La4Si3 [I-43d] by DFT-r2SCAN => shear modulus 31.0 GPa, Young's modulus 77.5 GPa, Poisson ratio 0.25, density 5.21 g/cm³, hydrostatic bulk modulus 51.9 GPa, universal anisotropy index 0.14
fcc yttrium trihydride by DFT-r2SCAN => colour CIELAB (L*) 70, colour CIELAB (a*) 1, colour CIELAB (b*) 1, colour CIELAB (C*) 1
aluminum chromium fluoride AlCrF₆ [R-3, no. 148] by r²SCAN+U => magnetic moment 0.4 μB/atom
ZrSeSBr2 [P-1] by r²SCAN+rVV10 shifted to the HSE06 gap => theoretical onset above band gap 0.18 eV, onset of direct absorption at 10 per μm 3.51 eV, direct absorption at 589 nm 0.00 per μm, efficiency of an ideal solar cell 0.5 μm thick by direct absorption 14.5 %
Sr₃IrIn intermetallic [Pmmn, no. 59] by DFT-r2SCAN => states at the Fermi level per eV per atom of its element (Sr 4d) 0.53, states at the Fermi level per eV per atom of its element (Ir 5d) 0.43, states at the Fermi level per eV per atom of its element (In 5s) 0.022, states at the Fermi level per eV per atom of its element (In 5p) 1.05
CrSe₃O₈H [P2₁/c, no. 14] by r²SCAN+U => electrons per atom (filled shells, O 2p) 4.8, band centre from the valence band top (filled shells, O 2p) -3.27 eV
CsIClF [R3m, no. 160] by r²SCAN+rVV10 => energy above hull 51 meV/atom, cohesive energy 2.78 eV/atom, density 4.21 g/cm³, formation energy with spin-orbit coupling -1.677 eV/atom
MnZnGe₂O₆ [C2/c, no. 15] by r²SCAN+U => Neel temperature 5.7 K, mean field temperature 8.3 K, Curie Weiss temperature -4.2 K, magnon bandwidth 1.1 meV, fastest magnon speed 0.47 km/s, slowest magnon speed 0.21 km/s
SrMgSn intermetallic [P-62m, no. 189] by DFT-r2SCAN => quadrupole coupling size (Mg) 2.90 MHz, highest NQR line (Mg) 0.771 MHz
La3Co2ScO9 [P-3m1] by r²SCAN+U => elastic constant (C11) 355 GPa, elastic constant (C12) 118 GPa, elastic constant (C13) 125 GPa, elastic constant (C33) 304 GPa, elastic constant (C44) 137 GPa, elastic constant (C14) -24.4 GPa
AgZnSe₂O₈ [C2/m, no. 12] by r²SCAN shifted to the HSE06 gap => theoretical onset above band gap 0.16 eV, onset of direct absorption at 10 per μm 2.24 eV, direct absorption at 589 nm 5.8 per μm, efficiency of an ideal solar cell 0.5 μm thick by direct absorption 21.0 %
NaMgVCl6 [P-31c] by r²SCAN+U => volume 23 Å³/atom